CeNbO4 (C2/c) / r²SCAN+U / Bader partial charge averaged over Ce sites: 2.24 e / Bader partial charge averaged over Nb sites: 2.78 e / Bader partial charge averaged over O sites: -1.25 e
MgAgZnAl2 (No. 107) / r²SCAN / Drude plasma frequency: 7.14 eV / rms band velocity at the Fermi level: 9.65 ×10⁵ m/s / product of electrical resistivity ρ and carrier mean free path λ: 9.91 ×10⁻¹⁶ Ω m² / min. plasma freq.: 5.84 eV / ωp,max: 7.70 eV / resistivity × MFP along the best axis: 8.85 ×10⁻¹⁶ Ω m²
La2Ir2Zn (No. 15) / r²SCAN / small-sphere absorption in water over the 400–700 nm range: 13 μm²/μm³ / small-sphere absorption in water over the 700–1350 nm range: 4.9 μm²/μm³
Ba3Pd4Bi2Sb2 (P-3m1) / r²SCAN+rVV10 / DOS at EF: 0.46 per eV per atom
LaNiPdSi2 (I-4m2) / r²SCAN / mean atoms-in-molecules (AIM) basin volume for La: 20.2 Å^3 / mean atoms-in-molecules (AIM) basin volume for Ni: 14.4 Å^3 / mean atoms-in-molecules (AIM) basin volume for Pd: 19.1 Å^3 / mean atoms-in-molecules (AIM) basin volume for Si: 16.5 Å^3
Sr2NiAgSn4 (No. 38) / r²SCAN / imaginary part of the interband dielectric function at 0.5 eV: 53 / imaginary part of the interband dielectric function at 0.75 eV: 26 / imaginary part of the interband dielectric function at 1 eV: 17 / imaginary part of the interband dielectric function at 1.25 eV: 15 / imaginary part of the interband dielectric function at 1.5 eV: 15 / imaginary part of the interband dielectric function at 2 eV: 13
U3ZrSb5 (No. 193) / r²SCAN+rVV10 / mean atomic volume: 26.0 Å³ per atom
BaAg3Ga2 (Cmcm) / r²SCAN / bare intraband plasma frequency ħω_p: 3.50 eV / lowest principal unscreened plasma frequency: 3.00 eV / lowest plasmon frequency: 9.70 eV / plasmonic quality factor −ε1/ε2 at 633 nm: 0.52 / opaque-surface solar absorptance α_sol: 37 % / visible transmittance T_vis at a film thickness of 10 nm: 30 %
Ba2MgSn7 (No. 115) / r²SCAN / total DOS at the Fermi energy calculated with SOC: 0.38 per eV per atom
gallium orthophosphate (GaPO4) (No. 4) / r²SCAN / m*_DOS (electrons): 0.55 m_0 / Nc at 300 K: 1e+19 cm^-3 / CB1–CB2 separation: 1.60 eV / hole effective mass mh*: 6.3 m_0 / m*_DOS,h: 17 m_0 / effective density of states for holes at T = 300 K: 1.8e+21 cm^-3
La3O2N (Pnma) / r²SCAN / La–N nearest-neighbor distance: 2.53 Å / La–O nearest-neighbor distance: 2.57 Å
Ba4MgSbO8 (Cmmm) / r²SCAN / DOS at EF: 0.30 per eV per atom